[DFT (LDA)] Ti2O3 (R-3c) (remark: doubtful): average DOS within approximately ±0.2 eV of the Fermi level = 0.400 states/eV per atom
[DFT-PBE] Heusler MnPd2Ge: average DOS within approximately ±0.2 eV of the Fermi level = 0.517 states/eV per atom, average electron speed at the Fermi level = 5.623 10⁵ m/s, spin polarisation near the Fermi level = -2.73 %, largest local magnetic moment (spin contribution) = 3.858 Bohr magnetons
[DFT-PBEsol] orthorhombic yttrium ruthenium rhodium silicide (YRu2RhSi2) (Cmmm, No. 65), applied [100]–[001] shear of +1.12%: average DOS within approximately ±0.2 eV of the Fermi level = 0.661 states/eV per atom, energy relative to the unstrained structure = 0.717 meV/atom, shearing stress (τ) = 1.317 GPa
[DFT-PBEsol] tetragonal Mn-Fe-Ni compound Mn3FeNi4 (P4/mmm, No. 123), ε_biax = +2% in the (001) plane: average DOS within approximately ±0.2 eV of the Fermi level = 0.820 states/eV per atom, spin polarisation near the Fermi level = -60.28 %, largest local magnetic moment (spin contribution) = 3.434 Bohr magnetons, energy relative to the unstrained structure = 2.102 meV/atom, half-trace of the in-plane stress tensor (compression negative) = 1.159 GPa
[r2SCAN+rVV10] Au3Sn3Si (Cm): average DOS within approximately ±0.2 eV of the Fermi level = 0.334 states/eV per atom
[DFT-PBE] hexagonal InBGe (P63/mmc, No. 194) (remark: doubtful: the k-mesh, or the interpolation on it, may be too coarse): average DOS within approximately ±0.2 eV of the Fermi level = 0.298 states/eV per atom
[DFT-PBEsol] hexagonal tantalum tungsten telluride (TaWTe4) (P-6m2, No. 187), applied [1-100]–[0001] shear of +2.25%: average DOS within approximately ±0.2 eV of the Fermi level = 0.541 states/eV per atom
[DFT-PBEsol] monoclinic tungsten molybdenum silicide (W2MoSi6) (C2/m, No. 12), under biaxial strain of +1.5% in the (001) plane, other dimensions fixed: average DOS within approximately ±0.2 eV of the Fermi level = 0.098 states/eV per atom, energy relative to the unstrained structure = 10.47 meV/atom, half-trace of the in-plane stress tensor (compression negative) = 8.150 GPa
[optB88-vdW] monoclinic cobalt ruthenium silicide (CoRu3Si4) (Pm, No. 6): average DOS within approximately ±0.2 eV of the Fermi level = 0.634 states/eV per atom, spin polarisation near the Fermi level = 0.61 %, largest local magnetic moment (spin contribution) = 0.380 Bohr magnetons
[DFT-PBEsol] Ge (P63/mmc): average DOS within approximately ±0.2 eV of the Fermi level = 0.448 states/eV per atom
[PBE+rVV10L] monoclinic platinum cadmium cobalt oxide (Pt2CdCoO4) (P2/m, No. 10) (remark: doubtful: the average over energy may be far from the value at the Fermi level itself, and can even change the other way): average DOS within approximately ±0.2 eV of the Fermi level = 0.584 states/eV per atom
[DFT-PBE] orthorhombic Au-Cu-Ni-Sn compound Au3CuNi2Sn2 (Amm2, No. 38): average DOS within approximately ±0.2 eV of the Fermi level = 0.471 states/eV per atom
[RPBE] TaNb2P3 (I4/mmm): average DOS within approximately ±0.2 eV of the Fermi level = 0.767 states/eV per atom
[DFT-PBE] MoZrV2Si4 (Pmm2): average DOS within approximately ±0.2 eV of the Fermi level = 0.645 states/eV per atom
[DFT-PBEsol] rocksalt ErS (remark: not the ground state): average DOS within approximately ±0.2 eV of the Fermi level = 7.494 states/eV per atom, average electron speed at the Fermi level = 0.310 10⁵ m/s, spin polarisation near the Fermi level = -97.50 %, largest local magnetic moment (spin contribution) = 2.296 Bohr magnetons
[optB88-vdW] tetragonal ordered Ta0.75Nb0.25C (I4/mmm, No. 139), -0.75% uniaxial strain parallel to [100]: average DOS within approximately ±0.2 eV of the Fermi level = 0.317 states/eV per atom
[RPBE] hexagonal NiS, ε_biax = +1% in the (0001) plane: average DOS within approximately ±0.2 eV of the Fermi level = 0.724 states/eV per atom, average electron speed at the Fermi level = 3.342 10⁵ m/s, energy relative to the unstrained structure = 2.257 meV/atom, half-trace of the in-plane stress tensor (compression negative) = 2.447 GPa
[DFT-r2SCAN] hexagonal Mn6AlBSb (P-6, No. 174): average DOS within approximately ±0.2 eV of the Fermi level = 0.548 states/eV per atom, spin polarisation near the Fermi level = -25.11 %, largest local magnetic moment (spin contribution) = 3.215 Bohr magnetons
[rVV10] rhombohedral In2B3N3As2 (R3m, No. 160), 3 GPa (remark: doubtful): average DOS within approximately ±0.2 eV of the Fermi level = 0.173 states/eV per atom
[WC] hexagonal ordered Ta0.5Nb0.5C (P-6m2, No. 187) (remark: doubtful): average DOS within approximately ±0.2 eV of the Fermi level = 0.208 states/eV per atom
[DFT (LDA)] Ni2GeSi (Pmc21), +1.5% shear strain between [001] and [010]: average DOS within approximately ±0.2 eV of the Fermi level = 0.269 states/eV per atom, energy relative to the unstrained structure = 1.193 meV/atom, shearing stress (τ) = 2.067 GPa
[DFT-PBE] orthorhombic Ag-Au-Cu-Sn compound Ag3AuCu2Sn2 (Amm2, No. 38), 20 GPa: average DOS within approximately ±0.2 eV of the Fermi level = 0.246 states/eV per atom
[DFT (LDA)] monoclinic zirconium molybdenum selenide (ZrMoSe4) (P2/m, No. 10): average DOS within approximately ±0.2 eV of the Fermi level = 0.614 states/eV per atom
[DFT-PBEsol] rhombohedral zirconium tungsten nitride (ZrWN2) (R-3m, No. 166): average DOS within approximately ±0.2 eV of the Fermi level = 0.454 states/eV per atom, average electron speed at the Fermi level = 6.313 10⁵ m/s
[optB88-vdW] tetragonal Pb2CGe (P-4m2, No. 115): average DOS within approximately ±0.2 eV of the Fermi level = 0.357 states/eV per atom, average electron speed at the Fermi level = 4.072 10⁵ m/s
[DFT-PBE] orthorhombic Mo-Ag compound MoAg (Cmmm, No. 65), -1.5% uniaxial strain parallel to [100]: average DOS within approximately ±0.2 eV of the Fermi level = 0.665 states/eV per atom, average electron speed at the Fermi level = 5.654 10⁵ m/s
[DFT-PBE] tetragonal manganese antimonide (Mn2Sb) (P4/nmm, No. 129) (remark: not the ground state): average DOS within approximately ±0.2 eV of the Fermi level = 0.840 states/eV per atom, spin polarisation near the Fermi level = -40.01 %, largest local magnetic moment (spin contribution) = 3.475 Bohr magnetons; vs experiment: ordered moment 2.13 μB (Cu2Sb type, for Mn, site M(I))
[LAK] FeNiSbI (P3m1): average DOS within approximately ±0.2 eV of the Fermi level = 0.773 states/eV per atom, average electron speed at the Fermi level = 3.081 10⁵ m/s, spin polarisation near the Fermi level = -34.28 %, largest local magnetic moment (spin contribution) = 2.604 Bohr magnetons
[DFT-r2SCAN] hexagonal lanthanum chromium germanide (LaCrGe3) (P63/mmc, No. 194), non-spin-polarized: average DOS within approximately ±0.2 eV of the Fermi level = 0.668 states/eV per atom
[DFT (LDA)] hexagonal Ba-Au compound BaAu2 (P6/mmm, No. 191) (remark: doubtful): average DOS within approximately ±0.2 eV of the Fermi level = 0.327 states/eV per atom
[DFT (LDA)] monoclinic Ni-Al compound NiAl4 (C2/m, No. 12), 10 GPa: average DOS within approximately ±0.2 eV of the Fermi level = 0.337 states/eV per atom
[DFT-PBE] monoclinic Zn-Al compound ZnAl (Cm, No. 8): average DOS within approximately ±0.2 eV of the Fermi level = 0.320 states/eV per atom